First-principles data

DFT-HSE06 run on monoclinic HfO2 in P21/c, S on O's site next to Ta on Hf's site, charge 0, spin 1/2, on the O site with 3 Hf at a mean 2.08 Å, about C1 symmetry, nucleus: O with 2 Hf at 2.06 to 2.08 Å and 1 Ta at 2.10 Å, 2.1 Å from the atom with the most spin finished: isotropic ¹⁷O hyperfine coupling a = 2.60 MHz, axial ¹⁷O hyperfine coupling b (A∥ = a + 2b) = -4.35 MHz, net spin on the atom (in its Voronoi cell) = 0.046 electrons, net p spin on the atom (in its PAW sphere) = 0.008 electrons
PBEsol on HSE06 geometries run on HfZrO4 in Pc, Mg on Hf's site next to W on Hf's site, polar orthorhombic phase, Hf and Zr in alternate (001) planes, charge -1, spin 1/2, about C1 symmetry, nucleus: O with 1 W at 1.92 Å and 2 Zr at 2.11 to 2.19 Å, 1.92 Å from the atom with the most spin finished: isotropic ¹⁷O hyperfine coupling a = 2.62 MHz, axial ¹⁷O hyperfine coupling b (A∥ = a + 2b) = -3.93 MHz, net spin on the atom (in its Voronoi cell) = 0.025 electrons